Calculated properties

r2SCAN+rVV10 gives TcAg₂TlCl₈ [P1̄, No. 2] a number of electrons in occupied 6s states per Tl atom of 1.6, an occupied Tl 6s band center relative to the valence band maximum of -4.72 eV, a number of electrons in occupied 6p states per Tl atom of 1.1, a number of electrons in occupied 4d states per Ag atom of 9.9, an occupied Ag 4d band center relative to the valence band maximum of -2.31 eV and a number of electrons in occupied 4d states per Tc atom of 5.2.
r2SCAN+rVV10 gives FeY₆Sb₂ [P6̄2m, No. 189] a number of electrons in occupied 5p states per Sb atom of 3.9 and a band center ε_5p − E_F of occupied Sb states of -3.16 eV.
r2SCAN meta-GGA gives Mg2Bi [I4/mmm] a number of electrons in occupied 6s states per Bi atom of 1.9, a band center ε_6s − E_F of occupied Bi states of -11.36 eV, a number of electrons in occupied 6p states per Bi atom of 4.7 and a band center ε_6p − E_F of occupied Bi states of -2.89 eV.
r2SCAN meta-GGA predicts that V2CrPd6 [Fmmm] has a number of electrons in occupied 3d states per V atom of 3.7, a band center ε_3d − E_F of occupied V states of -1.72 eV, a number of electrons in occupied 3d states per Cr atom of 4.9, a band center ε_3d − E_F of occupied Cr states of -1.91 eV, a number of electrons in occupied 4d states per Pd atom of 9.3 and a band center ε_4d − E_F of occupied Pd states of -3.17 eV.
r2SCAN meta-GGA predicts that Ir2Te3 [R-3c] has a number of electrons in occupied 5d states per Ir atom of 7.9, a band center ε_5d − E_F of occupied Ir states of -3.25 eV, a number of electrons in occupied 5s states per Te atom of 1.8, a band center ε_5s − E_F of occupied Te states of -12.48 eV, a number of electrons in occupied 5p states per Te atom of 4.1 and a band center ε_5p − E_F of occupied Te states of -4.34 eV.
r2SCAN meta-GGA predicts that IrFePb₂O₈ [Cmmm, No. 65] has a number of electrons in occupied 6s states per Pb atom of 0.9, a band center ε_6s − E_F of occupied Pb states of -8.11 eV, a number of electrons in occupied 6p states per Pb atom of 0.8, a band center ε_6p − E_F of occupied Pb states of -4.85 eV, a number of electrons in occupied 3d states per Fe atom of 5.7 and a band center ε_3d − E_F of occupied Fe states of -4.85 eV.
r2SCAN+rVV10 gives SnFr₂Cl₆ [Fm3̄m, No. 225] a number of electrons in occupied 5s states per Sn atom of 1.1, an occupied Sn 5s band center relative to the valence band maximum of -7.39 eV, a number of electrons in occupied 5p states per Sn atom of 1.8, a number of electrons in occupied 3p states per Cl atom of 5.5 and an occupied Cl 3p band center relative to the valence band maximum of -1.05 eV.
r2SCAN meta-GGA gives AgBiCr2O8 [P-3m1] a number of electrons in occupied 4d states per Ag atom of 9.9, an occupied Ag 4d band center relative to the valence band maximum of -1.06 eV, a number of electrons in occupied 6s states per Bi atom of 1.7, an occupied Bi 6s band center relative to the valence band maximum of -8.18 eV, a number of electrons in occupied 6p states per Bi atom of 1.1 and an occupied Bi 6p band center relative to the valence band maximum of -4.92 eV.
r2SCAN meta-GGA predicts that AlSc₅ [P4/mmm, No. 123] has a number of electrons in occupied 3d states per Sc atom of 1.9, a band center ε_3d − E_F of occupied Sc states of -0.98 eV, a number of electrons in occupied 3p states per Al atom of 2.6 and a band center ε_3p − E_F of occupied Al states of -2.21 eV.
r2SCAN meta-GGA predicts that Mg4IrPdGe2 [P-6m2] has a number of electrons in occupied 5d states per Ir atom of 8.4, a band center ε_5d − E_F of occupied Ir states of -3.01 eV, a number of electrons in occupied 4d states per Pd atom of 9.5, a band center ε_4d − E_F of occupied Pd states of -4.09 eV, a number of electrons in occupied 4s states per Ge atom of 1.6 and a band center ε_4s − E_F of occupied Ge states of -9.28 eV.
r2SCAN+rVV10 predicts that UCs₄Se₄ [I4̄2m, No. 121] has a number of electrons in occupied 5p states per Cs atom of 5.9, an occupied Cs 5p band center relative to the valence band maximum of -8.54 eV, a number of electrons in occupied 6d states per U atom of 2.7, a number of electrons in occupied 5f states per U atom of 2.8, an occupied U 5f band center relative to the valence band maximum of -0.43 eV and a number of electrons in occupied 4p states per Se atom of 4.9.
r2SCAN meta-GGA predicts that Rh₇Zr₃Si₄ [C2/m, No. 12] has a number of electrons in occupied 4d states per Zr atom of 2.9, a band center ε_4d − E_F of occupied Zr states of -2.81 eV, a number of electrons in occupied 4d states per Rh atom of 8.3, a band center ε_4d − E_F of occupied Rh states of -3.22 eV, a number of electrons in occupied 3p states per Si atom of 2.8 and a band center ε_3p − E_F of occupied Si states of -4.17 eV.
r2SCAN meta-GGA predicts that Al₂ZnRh₄Ni [P4/mmm, No. 123] has a number of electrons in occupied 3p states per Al atom of 2.2 and a band center ε_3p − E_F of occupied Al states of -3.97 eV.
r2SCAN meta-GGA gives Sc2ZrNiAg2Al3 [Amm2] a number of electrons in occupied 4d states per Ag atom of 9.7, a band center ε_4d − E_F of occupied Ag states of -5.74 eV, a number of electrons in occupied 3p states per Al atom of 2.6 and a band center ε_3p − E_F of occupied Al states of -2.86 eV.
r2SCAN meta-GGA gives PtIrCr₂ [Pmm2, No. 25] a number of electrons in occupied 3d states per Cr atom of 4.9, a band center ε_3d − E_F of occupied Cr states of -2.15 eV, a number of electrons in occupied 5d states per Ir atom of 8.0, a band center ε_5d − E_F of occupied Ir states of -3.13 eV, a number of electrons in occupied 5d states per Pt atom of 8.9 and a band center ε_5d − E_F of occupied Pt states of -4.21 eV.
r2SCAN meta-GGA gives CaNi4Au8 [I4/mmm] a number of electrons in occupied 3d states per Ni atom of 8.9, a band center ε_3d − E_F of occupied Ni states of -1.30 eV, a number of electrons in occupied 5d states per Au atom of 9.7 and a band center ε_5d − E_F of occupied Au states of -4.54 eV.
r2SCAN+rVV10 predicts that LaAg₂KCl₆ [R3, No. 146] has a number of electrons in occupied 3p states per K atom of 6.0, an occupied K 3p band center relative to the valence band maximum of -12.57 eV, a number of electrons in occupied 4d states per Ag atom of 9.9, an occupied Ag 4d band center relative to the valence band maximum of -1.99 eV, a number of electrons in occupied 5d states per La atom of 1.5 and a number of electrons in occupied 4f states per La atom of 0.2.
r2SCAN+rVV10 gives C13H17BrN2O [P21] a number of electrons in occupied 2p states per C atom of 2.8, an occupied C 2p band center relative to the valence band maximum of -5.14 eV, a number of electrons in occupied 1s states per H atom of 0.7, an occupied H 1s band center relative to the valence band maximum of -5.76 eV, a number of electrons in occupied 2p states per O atom of 4.4 and an occupied O 2p band center relative to the valence band maximum of -4.89 eV.
r2SCAN meta-GGA gives Zn₃(HPO₄)(SeO₃)₂·H₂O [P1̄, No. 2] a number of electrons in occupied 4p states per Se atom of 2.1, an occupied Se 4p band center relative to the valence band maximum of -4.75 eV, a number of electrons in occupied 2p states per O atom of 5.1 and an occupied O 2p band center relative to the valence band maximum of -3.11 eV.
r2SCAN meta-GGA gives Al₃CrZr₃Ge₂ [P6̄2m, No. 189] a number of electrons in occupied 4d states per Zr atom of 3.1, a band center ε_4d − E_F of occupied Zr states of -2.49 eV, a number of electrons in occupied 3d states per Cr atom of 5.2, a band center ε_3d − E_F of occupied Cr states of -2.01 eV, a number of electrons in occupied 3p states per Al atom of 2.2 and a band center ε_3p − E_F of occupied Al states of -3.86 eV.
r2SCAN+U gives HfGeVO₆ [P4₂nm, No. 102] a number of electrons in occupied 5d states per Hf atom of 1.6, an occupied Hf 5d band center relative to the valence band maximum of -4.01 eV, a number of electrons in occupied 4s states per Ge atom of 0.6, an occupied Ge 4s band center relative to the valence band maximum of -8.16 eV, a number of electrons in occupied 4p states per Ge atom of 0.9 and an occupied Ge 4p band center relative to the valence band maximum of -5.34 eV.
r2SCAN+U gives VFeLaCaO₆ [P1, No. 1] a number of electrons in occupied 3d states per V atom of 2.9, an occupied V 3d band center relative to the valence band maximum of -3.63 eV, a number of electrons in occupied 2p states per O atom of 5.0 and an occupied O 2p band center relative to the valence band maximum of -3.46 eV.
r2SCAN meta-GGA predicts that Ga₄AuSc₅ [P4/mmm, No. 123] has a number of electrons in occupied 3d states per Sc atom of 1.9, a band center ε_3d − E_F of occupied Sc states of -2.18 eV, a number of electrons in occupied 5d states per Au atom of 9.6, a band center ε_5d − E_F of occupied Au states of -5.31 eV, a number of electrons in occupied 4s states per Ga atom of 1.2 and a band center ε_4s − E_F of occupied Ga states of -6.82 eV.
r2SCAN meta-GGA predicts that TiCa₂O₄ [Pnma, No. 62] has a number of electrons in occupied 3d states per Ti atom of 2.1, an occupied Ti 3d band center relative to the valence band maximum of -1.98 eV, a number of electrons in occupied 2p states per O atom of 5.1 and an occupied O 2p band center relative to the valence band maximum of -1.33 eV.
r2SCAN meta-GGA gives Al₂Fe₅V [I4/mmm, No. 139] a number of electrons in occupied 3d states per V atom of 3.9, a band center ε_3d − E_F of occupied V states of -2.45 eV, a number of electrons in occupied 3d states per Fe atom of 6.8, a band center ε_3d − E_F of occupied Fe states of -2.78 eV, a number of electrons in occupied 3p states per Al atom of 2.6 and a band center ε_3p − E_F of occupied Al states of -3.87 eV.
r2SCAN meta-GGA gives PdCu2Ga3 [Pmc21] a number of electrons in occupied 4d states per Pd atom of 9.3, a band center ε_4d − E_F of occupied Pd states of -3.76 eV, a number of electrons in occupied 3d states per Cu atom of 9.7, a band center ε_3d − E_F of occupied Cu states of -3.62 eV, a number of electrons in occupied 4s states per Ga atom of 1.2 and a band center ε_4s − E_F of occupied Ga states of -6.61 eV.
r2SCAN meta-GGA predicts that Pd₂AgO₃ [P3̄m1, No. 164] has a number of electrons in occupied 4d states per Ag atom of 9.9, an occupied Ag 4d band center relative to the valence band maximum of -2.99 eV, a number of electrons in occupied 4d states per Pd atom of 8.4, an occupied Pd 4d band center relative to the valence band maximum of -3.28 eV, a number of electrons in occupied 2p states per O atom of 4.8 and an occupied O 2p band center relative to the valence band maximum of -4.31 eV.
r2SCAN+U predicts that VP₃O₉ [P2₁2₁2₁, No. 19] has a number of electrons in occupied 3d states per V atom of 3.0, an occupied V 3d band center relative to the valence band maximum of -2.19 eV, a number of electrons in occupied 3p states per P atom of 1.0, an occupied P 3p band center relative to the valence band maximum of -7.10 eV, a number of electrons in occupied 2p states per O atom of 4.9 and an occupied O 2p band center relative to the valence band maximum of -4.62 eV.
r2SCAN+rVV10 gives K₄HBrCl₂ [P2/m, No. 10] a number of electrons in occupied 3p states per Cl atom of 5.8 and an occupied Cl 3p band center relative to the valence band maximum of -2.55 eV.
r2SCAN meta-GGA predicts that Ir₃Si₅ [P2₁/c, No. 14] has a number of electrons in occupied 5d states per Ir atom of 8.1, an occupied Ir 5d band center relative to the valence band maximum of -3.92 eV, a number of electrons in occupied 3p states per Si atom of 2.7 and an occupied Si 3p band center relative to the valence band maximum of -4.69 eV.
r2SCAN meta-GGA predicts that InPdHfMg [F4̄3m, No. 216] has a number of electrons in occupied 5p states per In atom of 2.9 and a band center ε_5p − E_F of occupied In states of -3.10 eV.
r2SCAN meta-GGA predicts that W2MoAl [Ama2] has a number of electrons in occupied 5d states per W atom of 5.0, a band center ε_5d − E_F of occupied W states of -2.92 eV, a number of electrons in occupied 4d states per Mo atom of 5.3, a band center ε_4d − E_F of occupied Mo states of -2.85 eV, a number of electrons in occupied 3p states per Al atom of 2.3 and a band center ε_3p − E_F of occupied Al states of -3.65 eV.